crystal	space group	method	energy of formation [eV per atom]
Ca<sub>8</sub>Pd<sub>3</sub>Au<sub>3</sub>Zn<sub>2</sub>	Fmm2	r2SCAN+rVV10	-0.6